Simulation summary

compound  case  theory  remark  result
Si(001)-(2×1) slab with the remaining surface sites passivated by hydrogen  band of the Si-H stretch of SiH bonded to three Si (2 modes per cell) at the reacting site after the step Cl* + H* → HCl(g) (with one atom from each of two neighbouring top atoms that aren't dimerised (SiH-Cl and SiH-H); each site atom also has an outer H), in-plane cell area of 2.4 nm²  r2SCAN+rVV10  the product may have lower forms  lowest harmonic frequency in the band 2150 cm⁻¹; harmonic wavenumber of the highest mode in the band 2156 cm⁻¹; harmonic wavenumber ν̃ probed by a surface-normal electric field 2156 cm⁻¹; harmonic frequency ω as probed by a surface-parallel IR field 2150 cm⁻¹
bare Mo(110) slab  reaction InCp → In* + C5H5* (InCp = (cyclopentadienyl)indium), A = 1.12 nm² per cell  RPBE//r2SCAN+rVV10  r2SCAN+rVV10 missed its lab check on barriers; a higher saddle may lie on the way; the adsorbed molecule has a nearly broken bond  activation energy from the adsorbed state 0.07 eV
amorphous InGaZnO4 (cooled at 3 K/ps)  O atom (bonded to 1 In, 2 Ga and 1 Zn; 2.52 Å from the defect) at an O vacancy holding one H (charge +1; as H on metal; the missing O was bonded to 1 In, 1 Ga and 2 Zn; nearest metals Zn at 1.7 Å, Zn at 1.8 Å, Ga at 2.1 Å, In at 3.0 Å and Zn at 3.2 Å)  r2SCAN meta-GGA  such values missed their lab check; a learned potential made the glass; includes a lasting rearrangement of the glass  ¹⁷O quadrupole coupling constant (C_Q) -2.77 MHz; electric field gradient asymmetry parameter 0.76
an interstitial N2 molecule in amorphous In-Ga oxide (In:Ga = 1:5)  at a site beside a void where it rests at charge 0 as an N2 molecule, with N bonded to no metal, and N bonded to no metal, Fermi level at the conduction band minimum, against N2 gas  HISS  a learned potential made the glass; not checked against measurements; without dispersion; one site in one model  defect formation energy E^f[X^q] for q = 0 0.73 eV
unsupported 8-cation-layer (011) slab cleaved from ferroelectric o-Hf0.5Zr0.5O2 (Pca21)  polarization along c, Hf and Zr on alternating planes, (1×2) surface cell of 75 Å² with 1 extra F⁻ on the positive side and 1 F on O sites on the negative side  r2SCAN on r2SCAN+rVV10 geometries  not checked against measurements  bulk energy difference ΔE, parent phase minus monoclinic (P21/c) phase 54.6 meV per cation; ΔE_vac (P+ surface minus P− surface) -0.22 eV
reaction Ta(N(CH3)2)2(NH2)* → Ta(N(CH3)2)(NH2)* + N(CH3)2* on N-terminated ε-TaN(10-11)  -  rev-vdW-DF2  this method missed its lab check  activation energy from the adsorbed reactant 0.65 eV
clean (10-10) surface of GaN  reaction Mg(C5H5)2(g) → MgC5H5* + C5H5* (dissociative adsorption; MgC5H5 goes to the N atom and C5H5 to the Ga atom) at two top atoms that surface each other across a trough (bare Ga and bare N), A = 1.32 nm² per surface cell  ωB97M-V//r2SCAN+rVV10  r2SCAN+rVV10 missed its lab check on barriers; a higher saddle may lie on the way; a lower path may exist; crowded by its periodic images; the saddle covers only a later part of the step  activation energy relative to the initial point of the path 0.36 eV; apparent activation energy (TS relative to the separated reactants) -2.40 eV; Ea,rev 0.16 eV
pristine (010) facet of Pnma NiSi (smallest lattice constant b)  surface Si atom (bonded to 4 Ni and Si, and to Pt of the adsorbate; 0.2 Å above the adsorbate-free surface's top heavy atom) beside intact adsorbed Pt(MeCp)Me3, adsorption density 0.89 nm⁻²  PBEsol ΔSCF on r2SCAN+rVV10 geometries  its lab check passed, but had no case like this; the thin slab distorts; the surface is metastable, as it has a lower form; partly dissociated, with a bond stretched by over 18%; at best metastable, as a reacted form is lower  EB(Si 2p3/2) (EF = 0, calibrated to one experimental line) 99.10 eV; ΔEB(Si 2p3/2) relative to the substrate line -0.67 eV